Calculations on fluorite-type CoSi₂ in Fm3̄m (-0.5% biaxial strain in the (111) plane) with r²SCAN yield a N(E) within ~0.2 eV of EF of 0.319 states/eV per atom, an avg. Fermi velocity vF of 7.932 10⁵ m/s, a strain energy of 0.737 meV/atom and an average in-plane stress (tensile positive) of -1.839 GPa. Calculations on PbSnNSb in P3m1 with GGA-PBE yield a formation enthalpy of 0.2 eV per atom.